Relaxed structures from a DFT study of interstitial F at the As core of the Lomer edge dislocation in GaAs (F-43m)

They can include metastable forms and reference structures, such as a clean host or a free molecule. Learned potentials proposed many of the starting structures, and made any amorphous part.

The defect in the dipole's cell (As280FGa280, charge +1), relaxed in r2SCAN:
561
Lattice="19.9079 -20.1493 -2.0116 19.9108 20.1493 1.9971 0 0 16.0337" pbc="T T T"
Ga 19.954 -18 -0.01
As 22.048 -16.563 -0.014
As 18.079 -16.503 -0.013
Ga 24.442 -12.287 -0.015
Ga 20.452 -12.249 -0.013
Ga 16.555 -12.141 -0.011
Ga 12.636 -11.977 -0.007
As 26.515 -10.889 -0.016
As 18.54 -10.752 -0.011
As 22.463 -10.813 -0.013
As 10.618 -10.67 -0.005
As 14.643 -10.675 -0.011
Ga 8.62 -6.673 -0.001
Ga 12.604 -6.674 -0.01
Ga 16.513 -6.563 -0.011
Ga 20.386 -6.477 -0.01
Ga 24.395 -6.47 -0.012
Ga 28.519 -6.342 -0.004
Ga 32.537 -6.343 -0.004
As 10.616 -5.366 -0.004
As 6.715 -5.225 -0.001
As 14.513 -5.224 -0.007
As 18.368 -5.036 -0.008
As 22.33 -5.026 -0.008
As 26.366 -4.979 -0.011
As 34.688 -4.98 -0.013
Ga 9.391 -1.244 -0.006
Ga 11.825 -1.246 -0.002
Ga 5.546 -0.824 -0.003
Ga 15.676 -0.823 -0.005
Ga 1.536 -0.741 -0.003
Ga 19.695 -0.741 -0.007
Ga 23.732 -0.698 -0.008
Ga 37.323 -0.697 -0.015
Ga 27.8 -0.62 -0.018
Ga 33.257 -0.619 -0.021
As 30.528 -4.779 0.094
As 19.557 -19.398 1.994
Ga 18.3 -15.091 1.993
Ga 22.266 -15.141 1.991
As 20.336 -13.67 1.991
As 24.353 -13.74 1.99
As 16.479 -13.515 1.994
Ga 18.546 -9.36 1.993
Ga 22.47 -9.367 1.992
Ga 26.51 -9.399 1.986
Ga 10.616 -9.329 1.999
Ga 14.639 -9.33 1.993
As 8.605 -8.014 2.003
As 12.63 -8.015 1.995
As 16.589 -7.931 1.994
As 20.483 -7.9 1.994
As 24.474 -7.93 1.993
As 28.51 -7.887 1.978
Ga 10.605 -4.035 2
Ga 6.831 -3.865 2.005
Ga 14.387 -3.864 1.995
Ga 18.165 -3.625 1.995
Ga 22.133 -3.595 1.996
Ga 26.21 -3.522 1.988
Ga 34.845 -3.523 1.986
As 8.783 -2.52 1.996
As 12.437 -2.521 2.006
As 5.111 -2.214 2.001
As 16.113 -2.213 2
As 20.049 -2.144 1.998
As 24.051 -2.114 1.998
As 37.001 -2.114 1.991
As 28.167 -2.008 1.98
As 32.889 -2.007 1.978
Ga 8.186 1.907 1.997
Ga 13.033 1.905 2.003
Ga 4.058 2.099 2
Ga 17.169 2.095 2
Ga 21.188 2.147 1.999
Ga 25.123 2.21 2.003
Ga 35.933 2.212 1.993
Ga 28.796 2.676 2
Ga 32.26 2.677 1.999
As 10.614 3.103 2
As 6.245 3.463 1.997
As 14.984 3.457 2.004
As 19.092 3.581 2.002
As 23.065 3.644 1.999
As 26.772 3.934 1.994
As 34.283 3.935 1.989
As 30.527 4.278 1.992
Ga 8.606 7.719 1.998
Ga 12.629 7.718 1.999
Ga 16.699 7.859 2
Ga 20.69 7.897 2.002
Ga 24.589 8.008 1.998
Ga 28.51 8.172 1.994
As 10.618 9.241 1.998
As 14.628 9.258 1.997
As 18.679 9.331 2.002
As 22.603 9.393 2
As 26.503 9.474 1.998
Ga 24.627 13.584 1.999
Ga 16.751 13.678 1.999
Ga 20.757 13.671 1.999
As 18.814 15.122 1.998
As 22.773 15.11 1.997
Ga 30.53 -3.181 2.263
Ga 19.954 -18 3.998
As 22.048 -16.563 3.995
As 18.079 -16.503 3.998
Ga 24.444 -12.284 3.996
Ga 20.453 -12.248 3.996
Ga 16.555 -12.14 3.998
Ga 12.636 -11.977 4
As 26.517 -10.885 3.997
As 18.54 -10.752 3.997
As 22.463 -10.813 3.996
As 10.618 -10.669 4.003
As 14.643 -10.675 3.998
Ga 8.621 -6.673 4.008
Ga 12.604 -6.674 3.999
Ga 16.512 -6.563 3.998
Ga 20.385 -6.477 3.998
Ga 24.398 -6.466 3.998
Ga 28.471 -6.423 3.997
Ga 32.584 -6.423 3.997
As 10.616 -5.366 4.004
As 6.715 -5.225 4.007
As 14.513 -5.224 4.001
As 18.367 -5.036 4
As 22.328 -5.026 3.999
As 26.369 -4.977 3.998
As 30.528 -4.977 3.997
As 34.685 -4.978 3.996
F 30.527 -1.992 3.996
Ga 9.391 -1.244 4.003
Ga 11.825 -1.246 4.007
Ga 5.547 -0.823 4.005
Ga 15.675 -0.823 4.003
Ga 1.538 -0.74 4.006
Ga 19.692 -0.74 4.002
Ga 23.733 -0.691 4
Ga 37.322 -0.69 3.993
Ga 27.822 -0.634 3.998
Ga 33.239 -0.631 3.995
As 7.744 0.523 4.001
As 13.48 0.519 4.01
As 3.675 0.696 4.004
As 17.554 0.693 4.006
As 21.585 0.75 4.003
As 25.62 0.832 4.001
As 35.437 0.834 3.992
As 29.284 1.335 3.997
As 31.773 1.335 3.996
Ga 10.616 4.634 4.005
Ga 6.41 4.909 4.002
Ga 14.819 4.905 4.007
Ga 18.873 5.004 4.006
Ga 22.844 5.055 4.004
Ga 26.681 5.304 3.999
Ga 34.376 5.305 3.993
Ga 30.529 5.575 3.996
As 8.585 6.211 4.003
As 12.648 6.21 4.005
As 16.787 6.404 4.007
As 20.807 6.474 4.006
As 24.666 6.632 4.002
As 28.519 6.84 3.998
As 32.538 6.84 3.994
Ga 10.619 10.746 4.004
Ga 14.635 10.749 3.998
Ga 18.673 10.779 4.006
Ga 22.597 10.786 4.004
Ga 26.504 10.819 4.002
As 16.67 12.217 4.004
As 20.66 12.246 4.003
As 24.554 12.216 4.003
As 12.636 12.261 3.99
Ga 22.972 16.522 4.001
Ga 19.011 16.554 4.002
As 21.092 18.004 3.999
Ga 30.529 -3.179 5.729
As 19.555 -19.399 6.002
Ga 18.3 -15.091 6.002
Ga 22.266 -15.141 6
As 20.335 -13.67 6
As 24.353 -13.74 6
As 16.479 -13.515 6.003
Ga 18.546 -9.36 6.002
Ga 22.471 -9.367 6
Ga 26.511 -9.399 6.008
Ga 10.616 -9.328 6.007
Ga 14.639 -9.33 6.002
As 8.605 -8.014 6.012
As 12.63 -8.015 6.004
As 16.589 -7.931 6.003
As 20.483 -7.9 6.002
As 24.474 -7.93 6.002
As 28.51 -7.887 6.016
Ga 10.605 -4.035 6.008
Ga 6.831 -3.864 6.013
Ga 14.387 -3.864 6.003
Ga 18.165 -3.625 6.004
Ga 22.133 -3.595 6.003
Ga 26.21 -3.522 6.008
Ga 34.846 -3.522 6.006
As 8.783 -2.52 6.005
As 12.437 -2.521 6.014
As 5.111 -2.214 6.009
As 16.113 -2.213 6.008
As 20.048 -2.144 6.006
As 24.051 -2.113 6.002
As 37.002 -2.114 5.996
As 28.166 -2.007 6.016
As 32.889 -2.007 6.012
Ga 8.186 1.907 6.006
Ga 13.033 1.905 6.012
Ga 4.058 2.099 6.008
Ga 17.169 2.096 6.009
Ga 21.188 2.147 6.007
Ga 25.123 2.21 5.999
Ga 35.933 2.212 5.991
Ga 28.796 2.676 5.994
Ga 32.26 2.677 5.993
As 10.614 3.103 6.009
As 6.245 3.464 6.006
As 14.984 3.457 6.013
As 19.093 3.581 6.011
As 23.065 3.644 6.01
As 26.773 3.934 6.004
As 34.283 3.935 5.999
As 30.527 4.278 6.001
Ga 8.605 7.719 6.008
Ga 12.63 7.719 6.01
Ga 16.698 7.861 6.011
Ga 20.69 7.897 6.01
Ga 24.589 8.008 6.006
Ga 28.51 8.172 6.002
As 10.618 9.239 6.009
As 14.626 9.262 6.01
As 18.679 9.331 6.011
As 22.603 9.393 6.009
As 26.503 9.474 6.006
Ga 24.627 13.584 6.008
Ga 16.748 13.681 6.008
Ga 20.758 13.67 6.008
As 18.815 15.121 6.006
As 22.774 15.11 6.005
As 30.528 -4.779 7.899
Ga 19.952 -18.001 8.007
As 22.046 -16.564 8.004
As 18.077 -16.504 8.006
Ga 24.442 -12.286 8.006
Ga 20.453 -12.248 8.005
Ga 16.555 -12.14 8.006
Ga 12.636 -11.976 8.009
As 26.515 -10.889 8.009
As 18.54 -10.752 8.006
As 22.463 -10.813 8.004
As 10.618 -10.669 8.012
As 14.643 -10.674 8.007
Ga 8.62 -6.673 8.016
Ga 12.604 -6.674 8.007
Ga 16.513 -6.563 8.006
Ga 20.386 -6.476 8.006
Ga 24.396 -6.47 8.007
Ga 28.52 -6.342 7.999
Ga 32.536 -6.343 7.999
As 10.616 -5.366 8.013
As 6.715 -5.225 8.016
As 14.513 -5.224 8.01
As 18.368 -5.036 8.008
As 22.33 -5.026 8.007
As 26.367 -4.979 8.006
As 34.688 -4.98 8.004
Ga 9.391 -1.243 8.011
Ga 11.825 -1.246 8.016
Ga 5.546 -0.823 8.014
Ga 15.676 -0.823 8.012
Ga 1.536 -0.741 8.015
Ga 19.695 -0.741 8.01
Ga 23.732 -0.698 8.008
Ga 37.323 -0.697 8.001
Ga 27.8 -0.62 8.015
Ga 33.257 -0.619 8.011
As 7.744 0.523 8.009
As 13.481 0.519 8.018
As 3.674 0.696 8.012
As 17.555 0.693 8.014
As 21.587 0.749 8.011
As 25.615 0.831 8.011
As 35.441 0.833 8.003
As 29.282 1.339 8.002
As 31.774 1.34 8.001
Ga 10.616 4.634 8.014
Ga 6.41 4.909 8.011
Ga 14.819 4.905 8.017
Ga 18.874 5.004 8.015
Ga 22.844 5.055 8.013
Ga 26.681 5.304 8.007
Ga 34.376 5.306 8.001
Ga 30.529 5.576 8.004
As 8.584 6.211 8.013
As 12.648 6.21 8.015
As 16.787 6.404 8.017
As 20.807 6.474 8.016
As 24.666 6.633 8.011
As 28.519 6.84 8.007
As 32.537 6.841 8.002
Ga 10.619 10.747 8.014
Ga 14.635 10.749 8.02
Ga 18.673 10.779 8.014
Ga 22.597 10.786 8.013
Ga 26.504 10.819 8.011
As 16.67 12.217 8.013
As 20.66 12.246 8.012
As 24.554 12.216 8.011
As 12.635 12.261 8.028
Ga 22.972 16.522 8.009
Ga 19.011 16.554 8.009
As 21.092 18.004 8.007
As 19.551 -19.4 10.01
Ga 18.299 -15.091 10.01
Ga 22.265 -15.141 10.009
As 20.335 -13.67 10.008
As 24.353 -13.74 10.009
As 16.478 -13.515 10.011
Ga 18.546 -9.36 10.01
Ga 22.471 -9.368 10.009
Ga 26.517 -9.387 10.007
Ga 30.527 -9.393 10.01
Ga 10.616 -9.328 10.015
Ga 14.639 -9.33 10.01
As 8.605 -8.014 10.02
As 12.63 -8.014 10.012
As 16.589 -7.931 10.011
As 20.483 -7.899 10.011
As 24.474 -7.929 10.011
As 28.52 -7.864 10
Ga 10.605 -4.035 10.016
Ga 6.83 -3.864 10.021
Ga 14.389 -3.864 10.012
Ga 18.169 -3.625 10.012
Ga 22.143 -3.596 10.011
Ga 26.233 -3.521 10.007
Ga 34.823 -3.522 10.005
Ga 30.53 -3.402 9.97
As 8.782 -2.52 10.013
As 12.438 -2.521 10.023
As 5.108 -2.215 10.017
As 16.116 -2.213 10.016
As 20.055 -2.145 10.014
As 24.065 -2.115 10.012
As 36.987 -2.114 10.006
As 28.228 -2.023 10.01
As 32.828 -2.023 10.007
Ga 8.186 1.907 10.015
Ga 13.034 1.904 10.021
Ga 4.056 2.098 10.017
Ga 17.171 2.095 10.018
Ga 21.19 2.146 10.016
Ga 25.127 2.209 10.016
Ga 35.929 2.211 10.007
Ga 28.796 2.677 10.005
Ga 32.26 2.678 10.004
As 10.614 3.102 10.018
As 6.244 3.463 10.014
As 14.985 3.457 10.022
As 19.094 3.58 10.02
As 23.067 3.642 10.018
As 26.773 3.934 10.012
As 34.282 3.936 10.006
As 30.527 4.279 10.008
Ga 8.606 7.719 10.018
Ga 12.629 7.718 10.02
Ga 16.699 7.859 10.022
Ga 20.69 7.897 10.019
Ga 24.59 8.008 10.015
Ga 28.51 8.173 10.011
As 10.618 9.241 10.02
As 14.628 9.258 10.022
As 18.679 9.331 10.019
As 22.603 9.393 10.017
As 26.503 9.475 10.015
Ga 24.627 13.584 10.016
Ga 16.751 13.678 10.017
Ga 20.757 13.671 10.016
As 18.814 15.122 10.013
As 22.773 15.111 10.014
Ga 19.951 -18.002 12.014
As 22.046 -16.565 12.012
As 18.077 -16.504 12.012
Ga 24.446 -12.281 12.012
Ga 20.453 -12.249 12.013
Ga 16.555 -12.14 12.014
Ga 12.636 -11.976 12.018
As 26.521 -10.879 12.013
As 18.54 -10.752 12.014
As 22.463 -10.813 12.012
As 10.618 -10.669 12.02
As 14.643 -10.674 12.015
Ga 8.62 -6.673 12.024
Ga 12.604 -6.673 12.016
Ga 16.513 -6.562 12.015
Ga 20.386 -6.477 12.015
Ga 24.395 -6.467 12.014
Ga 28.483 -6.38 12.014
Ga 32.572 -6.381 12.014
As 10.616 -5.366 12.021
As 6.715 -5.225 12.024
As 14.514 -5.224 12.018
As 18.369 -5.036 12.017
As 22.33 -5.025 12.016
As 26.367 -4.973 12.015
As 34.687 -4.974 12.013
As 30.528 -4.85 12.014
Ga 9.391 -1.244 12.02
Ga 11.825 -1.246 12.024
Ga 5.544 -0.824 12.022
Ga 15.677 -0.823 12.02
Ga 1.533 -0.742 12.023
Ga 19.698 -0.742 12.018
Ga 23.738 -0.698 12.017
Ga 37.317 -0.697 12.01
Ga 27.828 -0.632 12.015
Ga 33.229 -0.63 12.012
As 7.743 0.522 12.017
As 13.482 0.518 12.026
As 3.672 0.695 12.02
As 17.558 0.692 12.022
As 21.591 0.748 12.02
As 25.627 0.823 12.018
As 35.428 0.825 12.009
As 29.284 1.344 12.014
As 31.772 1.344 12.013
Ga 10.616 4.634 12.022
Ga 6.41 4.909 12.02
Ga 14.819 4.904 12.025
Ga 18.874 5.004 12.024
Ga 22.844 5.055 12.021
Ga 26.682 5.304 12.016
Ga 34.375 5.306 12.01
Ga 30.529 5.576 12.013
As 8.585 6.211 12.022
As 12.648 6.21 12.024
As 16.788 6.403 12.027
As 20.807 6.474 12.023
As 24.667 6.632 12.019
As 28.519 6.841 12.015
As 32.537 6.841 12.011
Ga 14.628 10.761 12.019
Ga 18.673 10.778 12.023
Ga 22.596 10.787 12.021
Ga 26.504 10.819 12.019
As 16.671 12.218 12.022
As 20.659 12.246 12.02
As 24.553 12.216 12.02
As 12.625 12.284 12.011
Ga 22.968 16.522 12.018
Ga 19.001 16.553 12.017
As 21.085 18.004 12.016
As 19.554 -19.399 14.019
Ga 18.299 -15.092 14.017
Ga 22.265 -15.141 14.015
As 20.335 -13.67 14.016
As 24.353 -13.74 14.014
As 16.479 -13.515 14.019
Ga 18.546 -9.36 14.018
Ga 22.471 -9.368 14.017
Ga 26.517 -9.386 14.02
Ga 30.527 -9.394 14.018
Ga 10.616 -9.328 14.024
Ga 14.639 -9.33 14.018
As 8.605 -8.014 14.028
As 12.63 -8.015 14.021
As 16.589 -7.931 14.019
As 20.483 -7.899 14.019
As 24.474 -7.929 14.017
As 28.52 -7.864 14.028
Ga 10.605 -4.035 14.025
Ga 6.83 -3.864 14.03
Ga 14.389 -3.864 14.02
Ga 18.169 -3.625 14.021
Ga 22.143 -3.596 14.021
Ga 26.233 -3.521 14.023
Ga 34.823 -3.522 14.02
As 8.782 -2.52 14.021
As 12.438 -2.521 14.031
As 5.108 -2.215 14.026
As 16.116 -2.213 14.025
As 20.055 -2.145 14.023
As 24.065 -2.114 14.021
As 36.987 -2.115 14.015
As 28.228 -2.023 14.021
As 32.827 -2.023 14.017
Ga 8.186 1.906 14.023
Ga 13.034 1.904 14.028
Ga 4.056 2.098 14.025
Ga 17.171 2.095 14.026
Ga 21.191 2.145 14.024
Ga 25.127 2.209 14.02
Ga 35.929 2.211 14.01
Ga 28.796 2.677 14.022
Ga 32.26 2.678 14.021
As 10.614 3.101 14.026
As 6.244 3.462 14.022
As 14.985 3.456 14.03
As 19.095 3.579 14.028
As 23.067 3.642 14.024
As 26.773 3.934 14.02
As 34.282 3.935 14.015
As 30.527 4.279 14.018
Ga 8.606 7.722 14.025
Ga 12.628 7.722 14.026
Ga 16.695 7.864 14.028
Ga 20.69 7.896 14.027
Ga 24.589 8.008 14.023
Ga 28.51 8.173 14.019
As 10.618 9.246 14.026
As 14.622 9.268 14.026
As 18.679 9.331 14.027
As 22.603 9.393 14.025
As 26.503 9.474 14.023
Ga 24.626 13.585 14.024
Ga 16.751 13.68 14.025
Ga 20.757 13.67 14.024
As 18.813 15.122 14.023
As 22.772 15.111 14.022
Ga 30.53 -3.401 14.057
As 7.744 0.523 16.026
As 13.481 0.519 16.035
As 3.674 0.696 16.029
As 17.555 0.693 16.031
As 21.588 0.749 16.029
As 25.615 0.831 16.025
As 35.441 0.832 16.015
As 29.282 1.339 16.025
As 31.774 1.34 16.025
Ga 10.616 4.634 16.029
Ga 6.41 4.909 16.027
Ga 14.819 4.904 16.032
Ga 18.874 5.004 16.03
Ga 22.844 5.055 16.028
Ga 26.681 5.304 16.025
Ga 34.376 5.306 16.019
Ga 30.528 5.576 16.023
As 8.585 6.211 16.028
As 12.648 6.21 16.029
As 16.787 6.403 16.031
As 20.807 6.474 16.031
As 24.666 6.633 16.027
As 28.519 6.84 16.023
As 32.537 6.841 16.019
Ga 14.628 10.761 16.032
Ga 18.673 10.778 16.03
Ga 22.596 10.786 16.03
Ga 26.504 10.819 16.027
As 16.671 12.217 16.029
As 20.659 12.246 16.029
As 24.553 12.216 16.028
As 12.625 12.284 16.039
Ga 22.968 16.522 16.027
Ga 19.001 16.553 16.028
As 21.085 18.003 16.024
